DFT results

Crystal & System & Theory & Remark & Result \\
\hline
surface reaction HCHO_ads → HCO_ads + H_ads on Rh(111) with 3.0 × 10¹⁴ cm⁻² of preadsorbed PF₃ & simulation cell of 1.01 nm² in the surface plane & harmonic transition-state theory on RPBE//rev-vdW-DF2 & any barrier to entering the layer is left out & log10 of the reaction probability per collision from the gas (300 °C, if the layer doesn't block it) -3.0 \\
the reaction Mo(C6H6)2* → Mo(cyclo[CCHCHCHCHCH])(C6H6)* + H* on Mo(110) precovered with 9.1 NH per nm² & 1.75 nm² cell & harmonic transition-state theory on optB88-vdW//rev-vdW-DF2 & the same calculation in rev-vdW-DF2 missed its lab check on clean surfaces' barriers; the layer has a lower arrangement that the search missed; the barrier may be too high, as the path starts above the reactants' lowest state; the layer rearranges into a higher form than its reference, and a lower one may exist; any barrier to entering the layer is left out; may be too fast, as any rise to the separated fragments isn't counted & log10 of the reaction probability per collision from the gas (300 °C, if the layer doesn't block it) -0.2 \\
reaction Cu(hfac)(cod)* → Cu(cod)* + hfac* on Al-terminated θ-CuAl2(001) precovered with 21.9 Cu per nm² & 1.83 nm² cell, cod: 1,5-cyclooctadiene, hfac: hexafluoroacetylacetonate & harmonic transition-state theory on optB88-vdW//rev-vdW-DF2 & the same calculation in rev-vdW-DF2 missed its lab check on clean surfaces' barriers; the saddle has no imaginary mode on a rigid slab; the surface itself rearranges; counts from the reactant's rearranged layer; the layer is metastable; an earlier saddle may be higher; may be too fast, as any rise to the separated fragments isn't counted & log10 of the reaction probability per collision from the gas (300 °C) 0.0 \\
NbBr₅(ads) → NbBr₄(ads) + Br(ads) on NbSi₂(10-12) (Si termination, Cl precoverage 7.8 nm⁻²) & simulation cell of 1.53 nm² in the surface plane & harmonic transition-state theory on RPBE//rev-vdW-DF2 & the layer has a lower arrangement that the search missed; the surface itself rearranges; the layer rearranges into a higher form than its reference, and a lower one may exist; any barrier to entering the layer is left out; may be too fast, as any rise to the separated fragments isn't counted & log10 of the reaction probability per collision from the gas (300 °C, if the layer doesn't block it) -21.2 \\
reaction ScCp3* → ScCp2* + (Cp)* on Al/Sc-terminated Al3Sc(111) precovered with 6.9 CH3 per nm² & simulation cell of 2.03 nm² in the surface plane & harmonic transition-state theory on optB88-vdW//rev-vdW-DF2 & the same calculation in rev-vdW-DF2 missed its lab check on clean surfaces' barriers; the surface itself rearranges; the layer rearranges into a higher form than its reference, and a lower one may exist; any barrier to entering the layer is left out; only an estimate, as no saddle converged; may be too fast, as any rise to the separated fragments isn't counted & log10 of the reaction probability per collision from the gas (300 °C, if the layer doesn't block it) -5.0 \\
CH₃OH* → CH₂OH* + H* step on the (0001) facet of Ru precovered with 1.3 hfac per nm² & 1.59 nm² cell, hfac: hexafluoroacetylacetonate & harmonic transition-state theory on rev-vdW-DF2 & this method missed its lab check on clean surfaces' barriers; any barrier to entering the layer is left out & log10 of the reaction probability per collision from the gas (300 °C, if the layer doesn't block it) -0.4 \\
reaction Ir(cod)(Cp)* → Ir(cyclo[CCH2CH2CHCHCH2CH2CH])(Cp)* + H* on Ir(111) precovered with 5.6 CO per nm² & 1.61 nm² cell, cod: 1,5-cyclooctadiene & harmonic transition-state theory on r2SCAN+rVV10//rev-vdW-DF2 & the same calculation in rev-vdW-DF2 missed its lab check on clean surfaces' barriers; any barrier to entering the layer is left out; may be too fast, as any rise to the separated fragments isn't counted & log10 of the reaction probability per collision from the gas (300 °C, if the layer doesn't block it) 0.0 \\
the reaction Ni(CH2CHCH2)2* → Ni(CH2CHCH2)* + CH2CHCH2* on Si-terminated NiSi2(111) precovered with 7.8 Cl per nm² & 1.15 nm² cell & harmonic transition-state theory on rev-vdW-DF2 & this method missed its lab check on clean surfaces' barriers; the surface itself rearranges; the layer rearranges into a higher form than its reference, and a lower one may exist; may be too fast, as any rise to the separated fragments isn't counted & log10 of the reaction probability per collision from the gas (300 °C, if the layer doesn't block it) -10.1 \\
SiH₄(ads) → SiH₃(ads) + H(ads) on TaSi₂(10-12) (Si termination, Cl precoverage 9.2 nm⁻²) & simulation cell of 1.53 nm² in the surface plane & harmonic transition-state theory on optB88-vdW//rev-vdW-DF2 & the same calculation in rev-vdW-DF2 missed its lab check on clean surfaces' barriers; the layer has a lower arrangement that the search missed; the surface itself rearranges; the layer rearranges into a higher form than its reference, and a lower one may exist; may include a further rebuilding of the surface; the layer is metastable & log10 of the reaction probability per collision from the gas (300 °C, if the layer doesn't block it) -12.1 \\
the reaction SiH2Cl2* → SiH2Cl* + Cl* on Si-terminated PtSi(011) (axes b < a < c) precovered with 6.3 Cl per nm² & 1.58 nm² cell & harmonic transition-state theory on r2SCAN+rVV10//rev-vdW-DF2 & the same calculation in rev-vdW-DF2 missed its lab check on clean surfaces' barriers; the barrier may be too high, as the path starts above the reactants' lowest state; the surface itself rearranges; the layer rearranges into a higher form than its reference, and a lower one may exist & log10 of the reaction probability per collision from the gas (300 °C, if the layer doesn't block it) -22.5 \\
SiH₃CH₃* → CH₃* + SiH₃* on tetragonal MoSi₂(112) (Si-terminated) with 16.9 Si/nm² preadsorbed & simulation cell of 1.24 nm² in the surface plane & harmonic transition-state theory on rev-vdW-DF2 & this method missed its lab check on clean surfaces' barriers; the layer has a lower arrangement that the search missed; the surface itself rearranges; counts from the reactant's rearranged layer; the top may be too high, as its layer is in a higher form than the reactant's & log10 of the reaction probability per collision from the gas (300 °C) -13.1 \\
Rh(CH₂CHCH₂)(CO)₂* → Rh(CO)₂* + CH₂CHCH₂* over RhSi(011) in the MnP structure type (b < a < c), Si-terminated, carrying 12.6 Si/nm² & simulation cell of 1.58 nm² in the surface plane & harmonic transition-state theory on r2SCAN+rVV10//rev-vdW-DF2 & the same calculation in rev-vdW-DF2 missed its lab check on clean surfaces' barriers; the search may have missed a lower arrangement of the layer; may be too fast, as any rise to the separated fragments isn't counted & log10 of the reaction probability per collision from the gas (300 °C) 0.0 \\
surface reaction HI(ads) → H(ads) + I(ads) on tetragonal WSi₂(112) (Si-terminated, Cl precoverage 4.8 nm⁻²) & simulation cell of 1.24 nm² in the surface plane & harmonic transition-state theory on r2SCAN+rVV10//rev-vdW-DF2 & the same calculation in rev-vdW-DF2 missed its lab check on clean surfaces' barriers; any barrier to entering the layer is left out & log10 of the reaction probability per collision from the gas (300 °C, if the layer doesn't block it) -3.8 \\
the reaction SiH2Cl2* → SiHCl2* + H* on Si-terminated CoSi2(111) precovered with 2.7 Me-amd per nm² & 1.49 nm² cell, Me-amd: N,N'-dimethylacetamidinate & harmonic transition-state theory on r2SCAN+rVV10//rev-vdW-DF2 & the same calculation in rev-vdW-DF2 missed its lab check on clean surfaces' barriers; the layer has a lower arrangement that the search missed; any barrier to entering the layer is left out & log10 of the reaction probability per collision from the gas (300 °C, if the layer doesn't block it) -0.5 \\
reaction Si₂H₆* → SiH₃SiH₂* + H* on Ru/Si-terminated CsCl-type RuSi(110) with 2.1 trimethylenemethane (tmm) per nm² preadsorbed & 0.97 nm² cell, tmm: trimethylenemethane & harmonic transition-state theory on r2SCAN+rVV10//rev-vdW-DF2 & the same calculation in rev-vdW-DF2 missed its lab check on clean surfaces' barriers & log10 of the reaction probability per collision from the gas (300 °C, if the layer doesn't block it) 0.0 \\
H abstraction from adsorbed AlH2Cp, giving adsorbed AlHCp and adsorbed H, on Al/Ru-terminated RuAl(110) & - & harmonic transition-state theory on r2SCAN+rVV10//rev-vdW-DF2 & the same calculation in rev-vdW-DF2 missed its lab check on barriers; the slab's lower magnetic state isn't used & log10 of the reaction probability per collision from the gas (300 °C) 0.0 \\